First-principles data

formula, symmetry, case, theory, ionization potential [eV]
GeSnSTe(11-20) slab, R3m, d_slab = 8.3 Å, HSE06@PBE, 5.1